P42/nmc tetragonal HfO2, Ho on 12.5% of cation sites, compensating O vacancies on 3.12% of O sites, zero external stress, random alloy modelled by one Hf28Ho4O62 SQS; LDA (remark: the same calculation in r2SCAN+rVV10 missed its lab check; the tetragonal cell is distorted, and is tetragonal only on average; the cell is held, and may deform if free); mean static dielectric constant at fixed strain 31.8; lowest principal static dielectric constant at constant strain 29.3; middle principal static relative permittivity at fixed strain 31.1; largest principal static dielectric constant at fixed strain 34.8
polar Pca2₁ phase of Hf0.5Zr0.5O2 with 3.12 cat.% Mg and 6.25 cat.% Ta, zero external stress, random alloy modelled by one Zr15Hf14Ta2MgO64 SQS; LDA; mean static dielectric constant at fixed strain 23.1; ε_aa(0) at fixed strain, a being the long axis 20.5; ε_b at fixed strain (static) 25.5; static dielectric constant parallel to the polarization axis c at constant strain 23.5
polar Pca2₁ phase of ZrO2 with 6.25 cat.% Sr and 12.5 cat.% Nb, zero external stress, random alloy modelled by one Zr26Nb4Sr2O64 SQS; LDA; mean static dielectric constant at fixed strain 28.8; ε_aa(0) at fixed strain, a being the long axis 23.2; ε_b at fixed strain (static) 32.3; static dielectric constant parallel to the polarization axis c at constant strain 30.8
aluminum- and hydrogen-doped tetragonal ZrO2 (space group P42/nmc) with Al on 6.25% of the cation sites and H on 3.12% of the anion sites, zero external stress, random alloy modelled by one Zr30Al2O62H2 SQS; HSE (remark: the same calculation in r2SCAN+rVV10 missed its lab check; the tetragonal cell is distorted, and is tetragonal only on average); mean static dielectric constant at fixed strain 35.5; lowest principal static dielectric constant at constant strain 18.2; middle principal static relative permittivity at fixed strain 29.6; largest principal static dielectric constant at fixed strain 58.5